Computed values

Calculations on a (101)-oriented Zr$_5$Te$_4$ surface (I4/m) (thickness t = 7.2 Å) with HSE06 hybrid DFT yield a calculated E$_{gap}$ of 0.0 eV.
With HSE06 hybrid DFT, we obtain for CuPdLa$_2$Ge$_2$ (P-6m2) a calculated E$_{gap}$ of 0.0 eV.
Calculations on Mn$_2$V$_6$Ti (C2/m) with r2SCAN meta-GGA yield a calculated E$_{gap}$ of 0.0 eV.
With DFT-LDA, we obtain for a (110)-oriented Al$_2$GaP$_3$ surface (C222$_1$) (thickness t = 5.2 Å) a calculated E$_{gap}$ of 1.6 eV.
Calculations on a (110)-oriented Pb$_3$Li$_8$ surface (C2/m) (thickness t = 12.1 Å) with optB86b-vdW yield a calculated E$_{gap}$ of 0.0 eV.
Calculations on a (010)-oriented FrHPo surface (Amm2) (thickness t = 6.2 Å) with HSE06 hybrid DFT yield a calculated E$_{gap}$ of 0.4 eV.
Calculations on a (11-20)-oriented Al$_6$Ni$_3$Pt surface (P3m1) (thickness t = 8.1 Å) with HSE06 hybrid DFT yield a calculated E$_{gap}$ of 0.0 eV.
Calculations on Cu$_3$TmBa$_2$O$_6$ (P4/mmm) with HSE06 hybrid DFT (remark: doubtful) yield a calculated E$_{gap}$ of 0.6 eV.
With HISS, we obtain for a (11-20)-oriented Sc$_2$TeSe surface (P-6m2) (thickness t = 5.8 Å) a calculated E$_{gap}$ of 0.0 eV.
With HSE06 hybrid DFT, we obtain for Pd$_2$ZrMg (Fm-3m) a calculated E$_{gap}$ of 0.0 eV.
With HISS, we obtain for a (010)-oriented Cd$_2$BaK$_2$Te$_4$ surface (C2/m) (thickness t = 4.6 Å) a calculated E$_{gap}$ of 2.8 eV.
Calculations on a (001)-oriented Mo$_6$Ta$_5$Zr surface (Immm) (thickness t = 6.8 Å) with BLYP yield a calculated E$_{gap}$ of 0.0 eV.